First-principles data

- K3ReS4 (Cmc21): r2SCAN+rVV10 distance to the next valence band of its spin 0.00 eV
- Ni3RhAl4 (P4/mmm): r²SCAN nearest neighbours (Ni–Al) 2.48 Å, nearest neighbours (Rh–Al) 2.56 Å
- Ba2GaN (Pnma): r2SCAN+rVV10 volume 28.4 Å³/atom
- La2AgO4 (I4/mmm): r²SCAN bulk modulus 130 GPa
- Sc2Ni2Sn (P4/mbm): r²SCAN states at Fermi level with spin-orbit coupling 0.70 per eV per atom
- Ag2ZnAl2 (C2/c): r²SCAN absorption of a small sphere in water (400 to 700 nm) 7.3 μm²/μm³, absorption of a small sphere in water (700 to 1350 nm) 3.1 μm²/μm³
- Ni2RuRh5 (I4/mmm): r²SCAN interband ε2 (0.5 eV) 129, interband ε2 (0.75 eV) 99, interband ε2 (1 eV) 81, interband ε2 (1.25 eV) 55, interband ε2 (1.5 eV) 47, interband ε2 (2 eV) 32
- RbRhH4 (P-1): HSE06 calculated band gap 2.40 eV